Computed values

crystal; symmetry; theory; enthalpy of mixing ΔH_mix from the C2/m end members Ca5N2Se2 and Ca5N2S2 [meV per atom]
Ca10N4SeS3; P1; DFT (r2SCAN); 1.433
Ca5N2SeS; Cm; DFT (r2SCAN); 2.413
Ca10N4Se3S; P1; vdW-DF3-opt2; 1.209